Calculated properties

a learned potential, on a structure that it relaxed and DFT didn't run on GaSc₃N [Pm3̄m, cubic], partner: Mg(0001), face: (1 0 0) finished: work of adhesion to Mg(0001) by a learned potential, on a structure that it relaxed and DFT didn't = 1.38 J/m², wetting ratio with Mg(0001) by a learned potential, on a structure that it relaxed and DFT didn't = 1.07
a learned potential, on a structure that it relaxed and DFT didn't run on SrMg5Sb4 [P-3m1], partner: Mg(0001), face: (0 0 1) finished: work of adhesion to Mg(0001) by a learned potential, on a structure that it relaxed and DFT didn't = 0.62 J/m²